{"formula": "cobalt disilicide", "case": "(110)-oriented film, thickness of about 10 Å, with substitution of the outermost Co by Mo", "xc": "PBEsol", "density of states within about 0.2 eV of the Fermi level [states/eV per atom]": 0.522}
{"formula": "TiNbCu2", "sg": "P2/m, #10", "case": "(001) surface plane, slab thickness = 8.8 Å", "xc": "r2SCAN", "density of states within about 0.2 eV of the Fermi level [states/eV per atom]": 1.062}